DFT results

Formula; Space group; System; Method; Remark; Result
C solute at the bcc W Σ7 (321)[1̄11] STGB; -; 1.06 at/nm² of solute; r²SCAN; this method missed its lab check; segregation energy from its most stable site in bulk W (negative if bound) (most stable site) -2.29 eV
amorphous Al₂O₃ with 7.2 OH/nm²; -; inhibitor layer of butanal (bound by butanal → C4H8O*), 1.11 nm² supercell; HSE06-D3(BJ)//r2SCAN+rVV10; "r2SCAN+rVV10 missed its lab check on layers' densities and losses; one patch of a glass that a learned potential made; the slab has a lower form; this layer may not form"; "reaction energy per added molecule (from 0 to 0.9 per nm²) -0.81 eV; reaction energy per added molecule (from 0.9 to 1.8 per nm²) -0.85 eV; reaction energy per added molecule (from 1.8 to 2.7 per nm²) -0.38 eV; reaction energy per added molecule (from 2.7 to 3.6 per nm²) -0.88 eV; reaction energy per added molecule (from 3.6 to 4.5 per nm²) -1.16 eV; reaction energy per added molecule (from 4.5 to 5.4 per nm²) 0.80 eV"
H transfer from EtCp* to the Ir(211) surface to form cyclo[C(CHCH₃)CHCHCHCH]* and H*; -; -; optB88-vdW//rev-vdW-DF2; not checked against measurements; reaction energy (each species adsorbed separately) -0.46 eV
CF₃COOH/cubic TaN(100) adsorption system (bare surface, distorted); -; not dissociated, surface concentration 0.65E14 cm-2; r2SCAN+rVV10; "the thin slab distorts; the surface is metastable, as it has a lower form"; "deformation energy of the surface 0.96 eV; deformation energy of the adsorbate 3.60 eV; interaction energy of the deformed adsorbate and surface -7.22 eV; nonlocal dispersion term of the adsorption energy -0.41 eV"
Al(EtCp)I2 adsorbed on Al/Ir-terminated IrAl(110); -; -; detailed balance with unit sticking on optB88-vdW//rev-vdW-DF2; the same calculation in rev-vdW-DF2 missed its lab check on binding energies; "log10 of the desorption rate constant in s⁻¹ (200 °C) -16.6; log10 of the desorption rate constant in s⁻¹ (300 °C) -10.3; log10 of the desorption rate constant in s⁻¹ (400 °C) -5.9"
InGaZnO₄ (amorphous, low density, 5.53 g/cm³); -; O atom (bonded to 2 In and 2 Zn at 2.04 to 2.21 Å), quenched structure 2, no defects; LAK on r2SCAN geometries; "such values missed their lab check; a learned potential made the glass"; quadrupole coupling C_Q of ¹⁷O 0.80 MHz
aqueous cleavage of the B-O bond of B(OH)2-OSi(OH)3 (a cluster model of borosilicate glass) by water (helped by NH4⁺); -; 3 additional explicit water molecules, 1 M etchant, associative mechanism; PBE0-D3(BJ)/SMD//B3LYP-D4; this method missed its lab check; "Gibbs energy barrier at 25 °C (largest rise from the reactants or any minimum reached first) 56.8 kJ/mol; log10 of the Eyring rate per bond in s⁻¹ (25 °C, 1 mol/L of etchant) 2.8"
α-cristobalite SiO2(101) with 4.9 single silanols per nm²; -; "C atom (in C10H25HfN2O; bonded to 3 H and N; C-N 1.44 Å) of the adsorbed product of the step O-Hf(NEtMe)3* + tBuOH → O-Hf(NEtMe)2(OtBu)* + HNEtMe (earlier: Hf(NEtMe)4 binds at O-H and loses NEtMe as HNEtMe), coverage 0.61 per nm²"; HSE06 ΔSCF on r2SCAN+rVV10 geometries; "its lab check passed, but had no case like this; the product may have lower forms"; core-level C 1s binding energy (from the vacuum level of the adsorbate-free surface, calibrated to one measured line) 290.64 eV
a free-standing (100) film of 8 cation layers cut from tetragonal (P42/nmc) HfO2; -; indexed on a 3.6 × 3.6 × 5.2 Å cell, with 1 × (O replaced by 2 Cl) on each face per 37 Å² cell; r2SCAN+rVV10; "not checked against measurements; it may have no barrier to the lower form; only metastable"; "spacing between cation layers 1 and 2 (counted from the surface, mean of both faces) 1.578 Å; spacing between cation layers 2 and 3 (counted from the surface, mean of both faces) 1.886 Å; spacing between cation layers 3 and 4 (counted from the surface, mean of both faces) 1.786 Å; spacing between cation layers 4 and 5 (counted from the surface, mean of both faces) 1.775 Å"
bare Ru(0001); -; "reaction Ru(EtCp)2 → C14H17Ru* + H* (by C-H scission; Ru(EtCp)2 = bis(ethylcyclopentadienyl)ruthenium) at a full inhibitor layer of 3-hexyne (bound by hexyne → C6H9* + ½ H2; 3.2 per nm²), 1.57 nm² cell, gas at 10 Pa"; transition-state theory on optB88-vdW//r2SCAN+rVV10; "not checked against measurements; an unconfirmed saddle; with estimated vibrations"; "Arrhenius activation energy of the reaction from the adsorbed state (250 °C) 1.81 eV; log10 of the rate constant of the reaction from the adsorbed state in s⁻¹ (250 °C) -4.6; log10 of the reverse rate constant in s⁻¹ (250 °C) 9.2; log10 of the reaction probability per collision (250 °C) -15.0"
LaRh₃Si₂; Imma, No. 74; relaxed using the r2SCAN functional, c the shortest axis and b the longest; PBEsol; -; "product ρλ of resistivity and mean free path (constant mean free path, along a) 26.8 ×10⁻¹⁶ Ω m²; product ρλ of resistivity and mean free path (constant mean free path, along b) 44.1 ×10⁻¹⁶ Ω m²; product ρλ of resistivity and mean free path (constant mean free path, along c) 58.7 ×10⁻¹⁶ Ω m²; product ρλ of resistivity and mean free path (constant mean free path, from the conductivity's mean over directions) 39.0 ×10⁻¹⁶ Ω m²"
LaAlO₃ with the perovskite structure; -; (111) film biaxially strained by 0%, C2/c structure, pseudo-cubic cell with a ≤ b ≤ c, single domain, clamped at constant strain, 0 K; r2SCAN+rVV10 with PBEsol's Born charges and ε∞; "not checked against measurements; its symmetry isn't settled"; "lowest principal static permittivity 25.3; middle principal static permittivity 26.0; highest principal static permittivity 27.6"
Si(100)-(2×1), with one Cl on each dimer atom; -; Ge2H6 adsorbed, 1.18 nm² cell, gas at 10 Pa; transition-state theory on r2SCAN+rVV10; not checked against measurements; log10 of the equilibrium fractional coverage by the intact molecule, ignoring reactions (250 °C) -9.8
InAl₇N₈; Cm, No. 8; Oᵢ, chemically ordered alloy; HSE06; "a lower state may be missing; this method missed its lab check"; "highest stable charge 1 e; lowest stable charge -2 e"
bare RuAl (110) substrate; -; "C atom (in C14H17Ru; bonded to 2 C and Ru, and to Ru of the surface) of reacted Ru(EtCp)2 (split into C14H17Ru (on Al and Ru) and H (on Ru)), surface coverage 1.00 nm⁻²"; r2SCAN+rVV10; other products may be lower; "shortest bond length C-C 1.44 Å; longest bond length C-C 1.46 Å; bond length C-Ru 2.36 Å; bond length C-Ru (to the surface) 2.05 Å; height above the adsorbate-free surface's top heavy atom 1.8 Å"
Rh in place of one Ni atom 0.7 Å below the Si-terminated NiSi2(111) surface; -; -; r2SCAN+rVV10 on rescaled rev-vdW-DF2 geometries; the same calculation in rev-vdW-DF2 missed its lab check on pure metals; "substitution energy (Rh taken from solid Rh, Ni returned to ferromagnetic solid Ni) -0.49 eV; segregation energy (from the like site 3.8 Å deep, negative if this site is favored) 0.12 eV"
single Ti adatom on monolayer h-BN; -; prior to any reaction with the substrate; rev-vdW-DF2; the same calculation in r2SCAN+rVV10 missed its lab check; binding energy against the free atom (positive if bound) 0.93 eV
a-Ga₂O₃; -; "O atom (bonded to 3 Ga; 3.74 Å from the defect) at an O vacancy holding two H (charge +2; as one H on metal and a hydroxyl; the missing O was bonded to 3 Ga; nearest metals Ga at 1.8 Å, Ga at 1.9 Å, Ga at 2.4 Å, Ga at 3.1 Å and Ga at 3.5 Å)"; HSE06 on r2SCAN geometries; "such values missed their lab check; a learned potential made the glass"; quadrupole coupling C_Q of ¹⁷O 6.04 MHz
the gas-phase reaction HfCpBr3 → HfCpBr2 + Br; -; -; a collision-limit estimate on PBE0-D3(BJ); not checked against measurements; "log10 of an upper bound on the high-pressure rate constant in s⁻¹ (200 °C) -28.9; log10 of an upper bound on the high-pressure rate constant in s⁻¹ (300 °C) -20.9; log10 of an upper bound on the high-pressure rate constant in s⁻¹ (400 °C) -15.3"
gas-phase reaction SiCl3OC(CH3)(CHC(CH3)(O)) → CH3CCC(CH3)O + SiCl3OH; -; -; PBE0-D3(BJ); the same calculation in ωB97M-V missed its lab check on main-group barriers; "activation enthalpy at 298 K (one step) 317.2 kJ/mol; activation entropy at 298 K and 1 bar (one step) 39 J/(mol K)"
Pca2₁ ZrO₂ with 12.5% Ce on the cation sites; -; (001) film with εxx = εyy = 0% in the film plane, one quasirandom Zr₂₈Ce₄O₆₄ supercell, monodomain, index 1 for the long axis, index 3 for the polarization direction relative to fluorite; PBEsol; not checked against measurements; "elastic constant C44 75 GPa; elastic constant C55 73 GPa; elastic constant C66 105 GPa"
transition state of the gas-phase reaction Mo(CO)5 + B(OH)(OSiH3)2 → MoH(OB(OSiH3)2)(CO)5; -; "singlet path; second reactant: a molecular model of boron's hydroxyl; surface modeled: silica"; ωB97X-D3(BJ); -; "H-O distance (breaking bond) 1.47 Å; H-O Mayer bond order (breaking bond) 0.19; Mo-H distance (forming bond) 1.72 Å; Mo-H Mayer bond order (forming bond) 0.50; Mo-O distance (forming bond) 2.22 Å; Mo-O Mayer bond order (forming bond) 0.36"
wurtzite Al₀.₅₈₃Lu₀.₄₁₇N, 180° domain wall, (101̄0) wall plane; -; IDB* zigzag wall, one random alloy configuration, 216-site supercell; LDA on r2SCAN+rVV10 geometries; not checked against measurements; "wall energy 163 mJ/m²; mean barrier for the wall to move one step, held flat 268 mJ/m²"
InP (F-43m) with Ge replacing 3.12% of the P atoms (6.1×10²⁰ cm⁻³); -; periodically repeated neutral impurity, at the pure host's r2SCAN+rVV10 lattice constants, SOC not included; LAK on r2SCAN geometries; not checked against measurements; "Fermi level below the valence band edge (undoped host with as many holes in rigid bands) 0.166 eV; density of states at the Fermi level (undoped host with as many holes in rigid bands) 5.7e+21 per eV per cm³"
Hf-O bond breaking by H2O in the water-solvated Hf(OH)₂F-OHf(OH)₃ cluster model of HfO₂; -; hydrolytic cleavage in neat water with 3 additional explicit waters; LC-ωPBE-D3(BJ)/SMD//B3LYP-D4; "this method missed its lab check; the metal has fewer neighbors than in many solids, so may react far more easily than its film; the metal may hold too few waters; ωB97M-V's barriers on metals are below measured ones; forms with a further bridge, which can be much lower, were left out"; "Gibbs energy barrier at 25 °C (largest rise from the reactants or any minimum reached first) 58.2 kJ/mol; log10 of the Eyring rate per bond in s⁻¹ (25 °C, in pure water) 2.6"
single Ga-for-Mo substitution in the uppermost atomic plane of Mo(110); -; -; r2SCAN+rVV10 on rescaled rev-vdW-DF2 geometries; the same calculation in rev-vdW-DF2 missed its lab check on pure metals; "substitution energy (Ga taken from gaseous GaH3 minus 3/2 H2, Mo returned to solid Mo) -2.95 eV; segregation energy (from the like site 4.4 Å deep, negative if this site is favored) -1.23 eV"
bare (111) face of copper; -; reaction benzotriazole → C6H5N3* (with its ring open), 0.88 nm² supercell; RPBE//r2SCAN+rVV10; not checked against measurements; reaction energy (from the separated reactants to the adsorbed products) 1.33 eV
gas-phase dissociative electron attachment e⁻ + AlH(nBu) → Al(nBu) + H⁻; -; -; r2SCAN-D4//ωB97X-D3(BJ); not checked against measurements; thermochemical threshold energy at 0 K 1.62 eV
L12-ordered CuAu₃; -; -; HSE06; not checked against measurements; "ballistic conductance per area (across the (001) plane) 0.670 ×10¹⁵ S/m²; ballistic conductance per area (across the (110) plane) 0.711 ×10¹⁵ S/m²; ballistic conductance per area (across the (111) plane) 0.698 ×10¹⁵ S/m²; ballistic conductance per area (mean over all planes) 0.694 ×10¹⁵ S/m²"
gaseous BF3(thf); -; name: trifluoro(tetrahydrofuran)boron; ωB97M-V without VV10//ωB97X-D3(BJ); not checked against measurements; mean static electronic polarizability 9.81 Å³
HF₂⁻-mediated Si–N bond breaking in the Si(NH₂)₂F-NHSiH₃ cluster model of silicon nitride in water; -; 6 additional explicit water molecules, 1 M etchant, associative mechanism; r2SCAN-D4/SMD//B3LYP-D4; "this method missed its lab check; the change with temperature is unreliable; probably overstates the barrier, as another protonated group would leave first; ωB97M-V's Si-N barriers are far below those from measured etch rates"; log10 of the Eyring rate per bond in s⁻¹ (80 °C, 1 mol/L of etchant) 5.8
the rock-salt TaC(001) / hcp Ru(0001) junction; -; listed from the bottom up, matched at 3:5 surface cells, strained by up to 2.5%, each crystal's close-packed rows turned from the last one's by 14°; RPBE; "the same calculation in r2SCAN missed its lab check; an idealized interface"; work of adhesion (between the lower TaC and the upper Ru) 2.51 J/m²